DFT results

compound	symmetry	functional	remark	result
BaIn	Cmcm	r2SCAN with spin–orbit coupling	The undoped crystal's own electrons and holes change the coefficient by 10 μV/K or more up to 10²¹ per cm³ at 300 K, up to 10²¹ at 600 K and up to 10²¹ at 900 K, and the second set's often at heavier doping and lower temperature too. Those values, of which some even have their sign reversed, hang on the overlap, and on giving electrons and holes the same relaxation time. r2SCAN can close a real gap. HSE06 gives these bands no gap	intrinsic c-axis conductivity per unit relaxation time (σc/τ) at room temperature 92 ×10¹⁸ per Ω m s; intrinsic c-axis conductivity per unit relaxation time (σc/τ) at T = 600 K 96 ×10¹⁸ per Ω m s; intrinsic c-axis conductivity per unit relaxation time (σc/τ) at T = 900 K 100 ×10¹⁸ per Ω m s
SnHgS	No. 156	r2SCAN with spin–orbit coupling	The undoped crystal's own electrons and holes change the coefficient by 10 μV/K or more up to 10¹⁹ per cm³ at 600 K and up to 10¹⁹ at 900 K, and the second set's often at heavier doping and lower temperature too. Those values, of which some even have their sign reversed, hang on the gap, and on giving electrons and holes the same relaxation time. r2SCAN usually makes a gap too narrow. HSE06 gives these bands a gap of 0.62 eV	σ/τ (undoped, 300 K) 0.0013 ×10¹⁸ per Ω m s; σ/τ (undoped, 600 K) 0.21 ×10¹⁸ per Ω m s; σ/τ (undoped, 900 K) 1.4 ×10¹⁸ per Ω m s
L12 Pt₃Zr	-	r2SCAN with spin–orbit coupling	The undoped crystal's own electrons and holes change the coefficient by 10 μV/K or more up to 10²⁰ per cm³ at 300 K, up to 10²⁰ at 600 K and up to 10²⁰ at 900 K, and the second set's often at heavier doping and lower temperature too. Those values, of which some even have their sign reversed, hang on the overlap, and on giving electrons and holes the same relaxation time. HSE06 gives these bands no gap	σ/τ (undoped, 300 K) 94 ×10¹⁸ per Ω m s; σ/τ (undoped, 600 K) 97 ×10¹⁸ per Ω m s; σ/τ (undoped, 900 K) 98 ×10¹⁸ per Ω m s
GaInAg₂Te₄	No. 82	r2SCAN with spin–orbit coupling	The undoped crystal's own electrons and holes change the coefficient by 10 μV/K or more up to 10¹⁸ per cm³ at 600 K and up to 10¹⁹ at 900 K, and the second set's often at heavier doping and lower temperature too. Those values hang on the gap, and on giving electrons and holes the same relaxation time. r2SCAN usually makes a gap too narrow. HSE06 gives these bands a gap of 0.93 eV	σ/τ (undoped, 300 K) 3.1e-05 ×10¹⁸ per Ω m s; σ/τ (undoped, 600 K) 0.015 ×10¹⁸ per Ω m s; σ/τ (undoped, 900 K) 0.15 ×10¹⁸ per Ω m s